DFT results

At the r2SCAN level, Au3CsP6 in P2/m shows a calculated minimum direct band gap of 1.07 eV. At the HSE06 level, Li7Cd4Al2P7 in P1 shows a calculated Eg of 2.07 eV. At the r2SCAN level, RuV2B2 in P4/mbm shows a mass density of 7.51 g cm⁻³, an energy above the lowest-energy combination of other phases of 61 meV/atom, a cohesive energy of 6.28 eV/atom and a total DOS at the Fermi energy of 0.70 per eV per atom. According to r2SCAN+U fit to orders, Monte Carlo, CoF3 in Imma has a Néel point from a spin-model fit to magnetic orders of 419 K. In experiments on CoF3 (rhombohedral), the Néel temperature is 460 K (G-type). According to HSE06, cuprous aluminate (CuAlO2) in P42/mmc has a calculated minimum direct band gap of 4.17 eV. At the r2SCAN+U+rVV10 level, PtCoI6 in R-3 shows a mass density of 6.63 g cm⁻³ and an energy above the lowest-energy combination of other phases of 99 meV/atom. At the r2SCAN level, rock-salt lithium bromide shows a formation energy from the elements of -1.74 eV/atom. Experiment gives it a formation enthalpy of -1.82 eV/atom (NaCl type, 298 K). According to spin-polarised G₀W₀@HSE06, AgNiF3 in P-31m (start: HSE06) has an energy of the lowest unoccupied d state relative to the CBM (G0W0 on HSE06) of 2.19 eV.